Within r2SCAN, a Ga atom (bonded to 4 O at 1.82 to 1.90 Å) in amorphous InGaZnO4 (cooled at 270 K/ps) (defect-free, quenched sample 4) (remark: such values missed their lab check; a learned potential made the glass) is found to have a quadrupole coupling C_Q of ⁷¹Ga of -17.4 MHz and a field-gradient asymmetry η of 0.73.